Formula & Space group & Case & Method & Remark & Result & observed \\
\hline
VMnN & I4₁md, no. 109 & ε_[100] = +4.5%, uniaxial & CHGNet 0.3.0 (machine-learned potential) & - & atomic volume 10.5 Å^3/atom & - \\
TiO₂ & R32, no. 155 & same cell size and shape as SnO₂ & PBE & - & min. optical phonon freq. at Γ (imag. as negative) 114.0 1/cm; one-third of the trace of the high-frequency dielectric tensor 3.035; long-wavelength index of refraction (isotropic average) 1.742; birefringence n_∥ − n_⊥ relative to the optic axis 0.054 & unstrained TiO2 (anatase, I41/amd): refractive index 2.55 (powder); unstrained TiO2 (rutile, P42/mnm): electronic permittivity 7.37 (weighted mean over directions), size of the birefringence 0.287 (visible) \\
orthorhombic MnCoSi & Pnma, no. 62 & - & PBE & - & maximum spin magnetic moment on a single atom 2.920 μ_B & ordered moment 3 μB (TiNiSi type, for Mn, approximate) \\
SnWO₅ & I4mm, no. 107 & - & PBEsol & doubtful & directional harmonic mean hole mass ⟨1/m_h*⟩⁻¹ 1.514 m_0 & - \\